DFT results

compound  space group  case  functional  remark  surface energy γ [J m-2]
orthorhombic MoSi₂ (001) surface  Pnma, No. 62  thickness t = 4.2 Å  PET-OMAD-S (machine-learned potential)  -  2.70
monoclinic ScHfAu₄ (010) surface  C2/m, No. 12  thickness t = 5.3 Å  optB88-vdW  doubtful: it includes the strain energy of another functional's geometry  1.97
monoclinic Zr₈CN₂ (010) surface  C2/m, No. 12  thickness t = 3.8 Å  DFT-PBEsol  -  2.03
Ag2GeTe3  Cmc21  (010) surface, 7.6 Å film  hybrid DFT (HSE06)  -  0.15
orthorhombic Pt₆Ni₅P (001) surface  Immm, No. 71  thickness t = 17.2 Å  DFT (r2SCAN)  -  2.03
orthorhombic Sc₄HfN₅ (010) surface  Immm, No. 71  thickness t = 4.5 Å  r2SCAN+SOC  doubtful: it includes the strain energy of another functional's geometry  1.52
tetragonal LaAg₂Al₂ (100) surface  I4/mmm, No. 139  thickness t = 4.5 Å  HSE12s  doubtful: it includes the strain energy of another functional's geometry  1.16
tetragonal Nb₅WMn₄ (101) surface  P4/mmm, No. 123  thickness t = 9.0 Å  PET-OMat-S (machine-learned potential)  -  2.80
orthorhombic NaFeF₃ (100) surface  Pnma, No. 62  thickness t = 11.3 Å  DFT (r2SCAN)  -  0.56
tetragonal CdHg₄SSe₄ (100) surface  I4̄m2, No. 119  thickness t = 4.3 Å  r2SCAN+SOC  doubtful: it includes the strain energy of another functional's geometry  0.19
tetragonal ordered Zr₀.₈Ti₀.₂C (001) surface  I4/mmm, No. 139  thickness t = 11.5 Å  DFT-PBEsol  -  1.80
monoclinic BaCaC₂O₆ (010) surface  P2₁/m, No. 11  thickness t = 5.2 Å  DFT-PBEsol  -  0.73
cubic MgPtNiAl (110) surface  F4̄3m, No. 216  thickness t = 12.8 Å  r2SCAN-L  doubtful: it includes the strain energy of another functional's geometry  1.23
HfTi2GeO8  Immm  (001) surface, 9.8 Å film  MACE-MPA-0 (machine-learned potential)  -  0.68
tetragonal K₂CdSnS₄ (100) surface  I4̄, No. 82  thickness t = 18.1 Å  DFT (r2SCAN)  -  0.27
tetragonal ScNbGe (001) surface  P4/nmm, No. 129  thickness t = 22.1 Å  r2SCAN+SOC  -  1.10